formula; symmetry; functional; shear modulus (VRH average) [GPa]; Hill Young's modulus E_H [GPa]; Voigt-Reuss-Hill Poisson ratio ν_VRH; isotropic aggregate V_P [km s⁻¹]; polycrystalline transverse sound velocity [km s⁻¹]; Debye temperature Θ_D from the average sound velocity [K]; expt.
monoclinic Fe7Ni3; C2/m; MACE-MPA-0 (machine-learned potential); 50.85; 136.5; 0.342; 5.104; 2.500; 369.6; Fe0.7Ni0.3 (alloy, fcc, Fm-3m): longitudinal speed of sound 4.65 km/s (polycrystal, 298 K, austenitic, 30% Ni, ultrasonic), transverse speed of sound 2.69 km/s (polycrystal, 298 K, austenitic, 30% Ni, ultrasonic)